Computed values

| Compound | Symmetry | System | Method | Remark | Result |
|---|---|---|---|---|---|
| cubic aluminium fluoride | - | free holes | r²SCAN+SOC | - | thermoelectric power at 300 K and a carrier density of 1e+18 cm⁻³ 800 uV/K; thermoelectric power at 300 K and a carrier density of 1e+19 cm⁻³ 602 uV/K; thermoelectric power at 300 K and a carrier density of 1e+20 cm⁻³ 404 uV/K; thermoelectric power at 300 K and a carrier density of 1e+21 cm⁻³ 207 uV/K |
| K2PdSe2 | Immm | free holes | r²SCAN+SOC | The undoped crystal's own electrons and holes change the coefficient by 10 μV/K or more up to 10¹⁹ per cm³ at 900 K, and the second set's often at heavier doping and lower temperature too. Those values, of which some even have their sign reversed, hang on the gap, and on giving electrons and holes the same relaxation time. r2SCAN usually makes a gap too narrow. HSE06 gives these bands a gap of 1.62 eV | thermoelectric power at 300 K and a carrier density of 1e+18 cm⁻³ 732 uV/K; thermoelectric power at 300 K and a carrier density of 1e+19 cm⁻³ 535 uV/K; thermoelectric power at 300 K and a carrier density of 1e+20 cm⁻³ 340 uV/K; thermoelectric power at 300 K and a carrier density of 1e+21 cm⁻³ 154 uV/K |
| silver plumbite | C2/c | negative charge carriers (e⁻) | HSE06+SOC | - | thermoelectric power at 300 K and a carrier density of 1e+18 cm⁻³ -419 uV/K; thermoelectric power at 300 K and a carrier density of 1e+19 cm⁻³ -228 uV/K; thermoelectric power at 300 K and a carrier density of 1e+20 cm⁻³ -79 uV/K; thermoelectric power at 300 K and a carrier density of 1e+21 cm⁻³ -28 uV/K |
| Ba3Ag2S4 | C2/m | free holes | r²SCAN+SOC | - | thermoelectric power at 300 K and a carrier density of 1e+18 cm⁻³ 588 uV/K; thermoelectric power at 300 K and a carrier density of 1e+19 cm⁻³ 391 uV/K; thermoelectric power at 300 K and a carrier density of 1e+20 cm⁻³ 204 uV/K; thermoelectric power at 300 K and a carrier density of 1e+21 cm⁻³ 77 uV/K |
| Bi2MgPtO6 | P21/c | electrons | r²SCAN+SOC | - | thermoelectric power at 300 K and a carrier density of 1e+18 cm⁻³ -565 uV/K; thermoelectric power at 300 K and a carrier density of 1e+19 cm⁻³ -369 uV/K; thermoelectric power at 300 K and a carrier density of 1e+20 cm⁻³ -188 uV/K; thermoelectric power at 300 K and a carrier density of 1e+21 cm⁻³ -58 uV/K |
| Y2ZnS4 | Pnma | negative charge carriers (e⁻) | r²SCAN+SOC | - | thermoelectric power at 300 K and a carrier density of 1e+18 cm⁻³ -534 uV/K; thermoelectric power at 300 K and a carrier density of 1e+19 cm⁻³ -341 uV/K; thermoelectric power at 300 K and a carrier density of 1e+20 cm⁻³ -184 uV/K; thermoelectric power at 300 K and a carrier density of 1e+21 cm⁻³ -53 uV/K |
| La3TiAs5 | P63/mcm | free holes | HSE06+SOC | - | thermoelectric power at 300 K and a carrier density of 1e+18 cm⁻³ 9 uV/K; thermoelectric power at 300 K and a carrier density of 1e+19 cm⁻³ 10 uV/K; thermoelectric power at 300 K and a carrier density of 1e+20 cm⁻³ 10 uV/K; thermoelectric power at 300 K and a carrier density of 1e+21 cm⁻³ 4 uV/K |
| CrP2 | C2/m | electrons | r²SCAN+SOC | The undoped crystal's own electrons and holes change the coefficient by 10 μV/K or more up to 10²¹ per cm³ at 300 K, up to 10²¹ at 600 K and up to 10²¹ at 900 K, and the second set's often at heavier doping and lower temperature too. Those values, of which some even have their sign reversed, hang on the overlap, and on giving electrons and holes the same relaxation time. r2SCAN can close a real gap. HSE06 gives these bands no gap | thermoelectric power at 300 K and a carrier density of 1e+18 cm⁻³ 11 uV/K; thermoelectric power at 300 K and a carrier density of 1e+19 cm⁻³ 11 uV/K; thermoelectric power at 300 K and a carrier density of 1e+20 cm⁻³ 11 uV/K; thermoelectric power at 300 K and a carrier density of 1e+21 cm⁻³ 12 uV/K |
| In2HfS3 | P21/m | negative charge carriers (e⁻) | r²SCAN+SOC | The undoped crystal's own electrons and holes change the coefficient by 10 μV/K or more up to 10¹⁹ per cm³ at 300 K, up to 10²⁰ at 600 K and up to 10²⁰ at 900 K, and the second set's often at heavier doping and lower temperature too. Those values hang on the gap, and on giving electrons and holes the same relaxation time. r2SCAN usually makes a gap too narrow. HSE06 gives these bands a gap of 0.11 eV | thermoelectric power at 300 K and a carrier density of 1e+18 cm⁻³ -15 uV/K; thermoelectric power at 300 K and a carrier density of 1e+19 cm⁻³ -97 uV/K; thermoelectric power at 300 K and a carrier density of 1e+20 cm⁻³ -97 uV/K; thermoelectric power at 300 K and a carrier density of 1e+21 cm⁻³ -40 uV/K |
| ordered Hg0.5Cd0.5S | Pna21 | negative charge carriers (e⁻) | r²SCAN+SOC | The undoped crystal's own electrons and holes change the coefficient by 10 μV/K or more up to 10¹⁸ per cm³ at 900 K, and the second set's often at heavier doping and lower temperature too. Those values hang on the gap, and on giving electrons and holes the same relaxation time. r2SCAN usually makes a gap too narrow. HSE06 gives these bands a gap of 1.33 eV | thermoelectric power at 300 K and a carrier density of 1e+18 cm⁻³ -201 uV/K; thermoelectric power at 300 K and a carrier density of 1e+19 cm⁻³ -67 uV/K |
| alpha-gallium(III) oxide | - | negative charge carriers (e⁻) | r²SCAN+SOC | - | thermoelectric power at 300 K and a carrier density of 1e+18 cm⁻³ -318 uV/K; thermoelectric power at 300 K and a carrier density of 1e+19 cm⁻³ -139 uV/K; thermoelectric power at 300 K and a carrier density of 1e+20 cm⁻³ -37 uV/K |
| Ba2Cu2O3 | C2/m | free holes | r²SCAN+SOC | The holes are so heavy that they may hop rather than move in bands, which the calculation assumes | thermoelectric power at 300 K and a carrier density of 1e+18 cm⁻³ 808 uV/K; thermoelectric power at 300 K and a carrier density of 1e+19 cm⁻³ 609 uV/K; thermoelectric power at 300 K and a carrier density of 1e+20 cm⁻³ 412 uV/K; thermoelectric power at 300 K and a carrier density of 1e+21 cm⁻³ 220 uV/K |